DFT results

ZrPdSb2, film, in (100) orientation,, around 8 Å in thickness, indices relative to the ordered structure's axes | mBEEF | vacuum work function: 4.5 eV
cadmium hexafluorozirconate (space group Fm-3m), neutral V_Zr, 32 atoms per supercell | r²SCAN | total spin moment m_s of the cell: 4 μ_B | largest single-site spin moment (m_max): 0.473 μ_B
SiBiTe3, Ge_Bi in a sheet, 1 out of 6 | r²SCAN+rVV10 (remark: doubtful: it includes the strain energy of another functional's geometry) | ΔE_sub: 1.0 eV
AgAu4 (space group I4/mmm), In_Ag, 1 out of 5 | MACE-MPA-0 (machine-learned potential) | ΔE_sub: -0.3 eV
Sr2IrAuC (space group P4/mmm), P substituting for C, 1 in 6 | OFR2 | D(E) averaged from about 0.4 eV below to about 0.4 eV above E_F: 0.352 states/eV per atom
ordered PbS0.75Te0.25 (space group Fmmm) | HSE06 (remark: doubtful: the cell's symmetry or starting geometry may have kept it from a lower structure) | calculated energy gap: 0.7 eV
SnSi7Ge8 (space group P3m1), neutral Sn-on-Si antisite (site 1 of 3), 32-atom cell, from the pure elements | mBEEF (remark: doubtful: it includes the strain energy of another functional's geometry) | E_form: 0.3 eV
Ti2LaKO6 (space group Imm2), Ba_La, 1 out of 4 | optB86b-vdW (remark: doubtful: the moment doesn't fit the electron count, so bands are partly filled on this k-mesh) | total spin moment m_s of the cell: 0.628 μ_B | largest single-site spin moment (m_max): 0.032 μ_B
SnIn5Sr3Ba2 (space group P-6m2), neutral V_Sr (5-fold site), relative to the pure elements, supercell of 33 atoms | r²SCAN+SOC (remark: doubtful: it includes the strain energy of another functional's geometry) | E_form: 2.1 eV
Ni2UP2 (space group I4/mmm) | LDA | net spin moment: 0.3 μB per atom
stannite CdCu2GeTe4 | HSE06 | calculated occupied-unoccupied gap: 0.685 eV
wurtzite indium nitride, Sb_N, 1 out of 18 | PBEsol | ΔE_sub: 2.6 eV